First-principles data

Task: estimate the DFT (r2SCAN) result for LiZrRuAs (F-43m).
Answer: electron effective mass 0.38 m0

Q: What does HISS give for FeCsF6 (R-3m)?
A: The electron effective mass is 3.15 m0.

Task: estimate the hybrid DFT (HSE06) result for Li2AlRhO4 (P2/m).
Answer: electron effective mass 1.03 m0

Q: What does HSEsol give for HfLu2MgO6 (R-3)?
A: The electron effective mass is 0.46 m0.

Task: estimate the PBEsol+U result for ZnLaCaSbO6 (Cm).
Answer: electron effective mass 0.44 m0

Q: What does r2SCAN+D3(BJ) give for La4Ge2Br3Cl (Cm) (remark: doubtful)?
A: The electron effective mass is 0.39 m0.

Q: What does HISS+SOC give for Cd2Zn2S3Te (R3m)?
A: The electron effective mass is 0.17 m0.

Task: estimate the DFT (PBEsol) result for Cu2MgTe2 (R-3m).
Answer: electron effective mass 0.07 m0

Q: What does vdW-DF-C09 give for CaK2GeO4 (I-4)?
A: The electron effective mass is 0.44 m0.

Q: What does SCAN+rVV10 give for Na2AsF5 (I4mm)?
A: The electron effective mass is 0.99 m0.

Q: What does DFT (LDA) give for SnMg2GeAs2P2 (C2)?
A: The electron effective mass is 0.09 m0.

Q: What does DFT (r2SCAN) give for BaAl2Te4 (Cccm)?
A: The electron effective mass is 0.34 m0.

Task: estimate the DFT (r2SCAN) result for K2SF4Cl2 (I4/m) (remark: doubtful).
Answer: electron effective mass 1.26 m0

Task: estimate the DFT (r2SCAN) result for VMgCa2O4 (Cmmm) (remark: not the ground state).
Answer: electron effective mass 0.36 m0

Task: estimate the r2SCAN+rVV10 result for TlPbRbBr6 (P312).
Answer: electron effective mass 0.86 m0

Task: estimate the r2SCAN+D3(BJ) result for VHfI6 (P-31m) (remark: not the ground state).
Answer: electron effective mass 0.79 m0

Task: estimate the HSE06+D3(BJ) result for ThK2IBr5 (Cm).
Answer: electron effective mass 1.43 m0

Task: estimate the hybrid DFT (HSE06) result for PbSnSTe (C2/m) (remark: doubtful).
Answer: electron effective mass 0.12 m0

Task: estimate the DFT (PBEsol) result for In5AlP6 (P3m1).
Answer: electron effective mass 0.08 m0

Task: estimate the DFT (PBEsol) result for AuBiTe2 (R-3m) (remark: doubtful).
Answer: electron effective mass 0.14 m0

Task: estimate the DFT (PBEsol) result for CaSr3O4 (Cmmm) (remark: doubtful).
Answer: electron effective mass 0.53 m0

Task: estimate the TASK result for Cs2KAlH6 (Fm-3m).
Answer: electron effective mass 0.47 m0

Q: What does r2SCAN+rVV10 give for Cd2Cu2Ba2S5 (C2/m)?
A: The electron effective mass is 0.28 m0.

Q: What does DFT (LDA) give for SnCeO4 (P4/nmm) ((2,2) superlattice)?
A: The electron effective mass is 0.30 m0.

Task: estimate the hybrid DFT (HSE06) result for Zn3PbSe3Te (P3m1).
Answer: electron effective mass 0.87 m0

Q: What does DFT (r2SCAN) give for In5P2As3 (I-4m2)?
A: The electron effective mass is 0.03 m0.

Q: What does hybrid DFT (HSE06) give for K2Li2SeTe (P4mm)?
A: The electron effective mass is 0.28 m0.

Q: What does AM05 give for AlRbSi (P-6m2)?
A: The electron effective mass is 0.28 m0.

Q: What does SOGGA give for InYS2 (R-3m) (remark: doubtful)?
A: The electron effective mass is 0.67 m0.

Task: estimate the TPSS result for HfTeF2 (R3m) (remark: doubtful).
Answer: electron effective mass 1.75 m0

Task: estimate the DFT (PBEsol) result for B4CO4 (I-4).
Answer: electron effective mass 0.55 m0

Task: estimate the DFT (r2SCAN) result for Mg4Hg2S3Se3 (P3m1).
Answer: electron effective mass 0.17 m0